Computed values

Formula & Case & Theory & Remark & Thermodynamic threshold energy at 0 K [eV] \\
\hline
the gas-phase dissociative electron attachment e⁻ + WF2Cl4 → WFCl4 + F⁻ & - & ωB97M-V//ωB97X-D3(BJ) & not checked against measurements & 0.42 \\
dissociative electron ionisation of an isolated NiF molecule (products: Ni, F⁺, 2 e⁻) & - & r2SCAN-D4//ωB97X-D3(BJ) & not checked against measurements; an electronic state is unsure & 21.91 \\
the gas-phase ion-pair formation e⁻ + SeH(OtBu) → Se(OtBu)⁺ + H⁻ + e⁻ & - & B2GP-PLYP-D3(BJ)//ωB97X-D3(BJ) & not checked against measurements & 10.43 \\
gas-phase ion-pair formation e⁻ + MoMe(CO)3 → MoMe(CO)2⁻ + CO⁺ + e⁻ & - & B2GP-PLYP-D3(BJ)//ωB97X-D3(BJ) & not checked against measurements; a ground state's spin is unsure & 14.14 \\
gas-phase electron-impact dissociative ionization Mo(CO)4(PF3) + e⁻ → CO⁺ + Mo(CO)3(PF3) + 2e⁻ & - & PBE0-D3(BJ)//ωB97X-D3(BJ) & not checked against measurements & 15.71 \\
gas-phase dissociative attachment (e + RhH(PF3)3 → PF3⁻ + RhH(PF3)2) & - & r2SCAN-D4//ωB97X-D3(BJ) & not checked against measurements & 2.02 \\
gas-phase dissociative electron attachment e⁻ + Zn(iPr) → Zn + iPr⁻ & - & PBE0-D3(BJ)//ωB97X-D3(BJ) & not checked against measurements & 0.72 \\
dipolar dissociation (DD) channel e⁻ + BH(NH2) → H⁻ + [B(NH2)]⁺ + e⁻ (gas phase) & - & ωB97M-V//ωB97X-D3(BJ) & not checked against measurements & 11.12 \\
the gas-phase dissociative electron attachment e⁻ + Mg(thd) → Mg + thd⁻ & thd: 2,2,6,6-tetramethyl-3,5-heptanedionato & B2GP-PLYP-D3(BJ)//ωB97X-D3(BJ) & not checked against measurements & 0.67 \\
gas-phase dissociative attachment (e + TiCl3(NCO) → NCO + TiCl3⁻) & - & ωB97M-V//ωB97X-D3(BJ) & not checked against measurements; far from the other functionals & 1.58 \\
MoCl + I⁺ + 2e⁻ channel in the electron ionization of gas-phase MoClI & - & PBE0-D3(BJ)//ωB97X-D3(BJ) & not checked against measurements; includes a large, rough spin-orbit shift & 13.02 \\
SnBr + F⁺ + 2e⁻ channel in the electron ionization of gas-phase SnFBr & - & B2GP-PLYP-D3(BJ)//ωB97X-D3(BJ) & not checked against measurements & 22.38 \\
the gas-phase dissociative electron attachment e⁻ + Zr(OMe)3(SMe) → Zr(OMe)2(SMe) + OCH3⁻ & - & B2GP-PLYP-D3(BJ)//ωB97X-D3(BJ) & not checked against measurements & 3.51 \\
gas-phase dissociative ionization e⁻ + BF3(py) → BF2(py)⁺ + F + 2 e⁻ & py: pyridine & r2SCAN-D4//ωB97X-D3(BJ) & not checked against measurements & 11.73 \\
gas-phase dissociative electron attachment e⁻ + MoCl3(NCMe)2 → MoCl2(NCMe)2 + Cl⁻ & NCMe: acetonitrile & PBE0-D3(BJ)//ωB97X-D3(BJ) & not checked against measurements & -0.12 \\
the gas-phase dissociative electron attachment e⁻ + Ga(OiPr) → Ga + OiPr⁻ & - & CCSD(T)//ωB97X-D3(BJ) & not checked against measurements & 2.41 \\